First-principles data

PBE0-D3(BJ)/SMD//B3LYP-D4 predicts that the breaking of the Ge-O bond in a cluster model of GeO$_{2}$, GeCl$_{3}$-OGeH$_{3}$, on reaction with H$_{3}$PO$_{4}$ in the aqueous phase (3 further explicit waters, etchant at 1 mol/L, associative path) (remark: this method missed its lab check) has a Gibbs free energy of activation ΔG‡ at 25 °C for the greatest climb from the reactants or any previously reached minimum of 57.4 kJ/mol and a lg(k/s⁻¹) per bond from Eyring theory at 25 °C and c(etchant) = 1 mol/L of 2.7.
r2SCAN+rVV10 predicts that a freestanding ZnO thin film with (10$\bar{1}$0) orientation and 6 cation layers derived from the wurtzite structure (P63mc) (2×1 cell, with 1 × (3 O replaced by 2 N) on each face per 34 Å² cell) (remark: not checked against measurements; the k-mesh can miss a band edge) has an ionization energy averaged over both surfaces of 5.08 eV, a mean of the top- and bottom-surface EAs of 4.35 eV and a calculated E$_{gap}$ (counting any surface states) of 0.73 eV.
LAK on r2SCAN geometries predicts that an O atom (neighbours Ga at 1.87 Å (which has 3 O), Zn at 1.94 Å (4 O), Zn at 1.98 Å (4 O), Zn at 2.21 Å (4 O); 3.04 Å from the defect) at an O vacancy (charge +1; the missing O was bonded to 2 Ga and 1 Zn; nearest metals Ga at 1.7 Å, Zn at 1.9 Å, Zn at 2.5 Å, Ga at 3.2 Å and Zn at 3.6 Å) in amorphous gallium-zinc oxide (1:2 Ga:Zn) (remark: a learned potential made the glass; this form is never the stable one in HSE06) has an atomic s spin population ρ$_{s}$ in the PAW sphere of 0.005 electrons and a n$_{p}$↑ − n$_{p}$↓ within the atomic PAW sphere of 0.052 electrons.
PBEsol on r2SCAN+rVV10 geometries gives perovskite (SrTiO$_{3}$)_4 containing 1 Sr-site La and 1 Ti-site Al (lowest arrangement found, (111) film clamped to the lattice of SrRuO3, space group P1, pseudocubic axes a ≤ b ≤ c) (remark: this method missed its lab check; for one orientation of the dopants) a clamped-ion permittivity ε$_{∞}$,a of 5.67, an ε$_{∞}$ along b of 5.77 and a clamped-ion dielectric constant in the c direction of 5.74.
DFT (r2SCAN) gives nitrogen incorporated in place of oxygen in an amorphous In-Zn-O network (In-to-Zn ratio of 1 to 3) (at an O site originally bonded to Zn at 1.99 Å, Zn at 2.02 Å, In at 2.13 Å, In at 2.30 Å) (remark: a learned potential made the glass; not checked against measurements, and a related check on crystals missed; a single hole may be bound too weakly; one site in one model; the holes would rather be in the valence band) a (0/+) defect level below the bottom of the conduction band of 1.18 eV and a (0/+) defect level above the top of the valence band of -0.17 eV.
HSE06 on r2SCAN geometries predicts that an O atom (bonded to 2 In and 2 Zn; 2.84 Å from the defect) at an O vacancy holding one H (charge +1; as H on metal; the missing O was bonded to 3 In and 1 Zn; nearest metals Zn at 1.7 Å, In at 2.2 Å, In at 2.5 Å, In at 2.6 Å and In at 3.4 Å) in amorphous In-Ga-Zn-O (In:Ga:Zn = 3:1:2) (remark: such values missed their lab check; a learned potential made the glass; includes a lasting rearrangement of the glass; the sign means little, as η is near 1) has an electric quadrupole coupling constant C_Q of the O-17 nucleus of 1.49 MHz.
DFT (r2SCAN) gives an In atom (bonded to 5 O at 2.08 to 2.21 Å) in amorphous In-Ga-Zn-O (In:Ga:Zn = 4:2:3) (defect-free, quenched sample 5) (remark: such values missed their lab check, which had only other elements; a learned potential made the glass) a ¹¹⁵In C_Q of -204 MHz and an EFG tensor asymmetry of 0.76.
PBE0-D3(BJ)//ωB97X-D3(BJ) predicts that the gas-phase dissociative ionization e⁻ + CuCl(PMe3) → Cu(PMe3) + Cl⁺ + 2 e⁻ (remark: not checked against measurements) has a thermochemical reaction threshold ΔE(0 K) of 18.07 eV.